Within MACE-MPA-0 (machine-learned potential), AlZr2N MAX phase is found to have a formation energy from the elements of -1.09 eV atom⁻¹.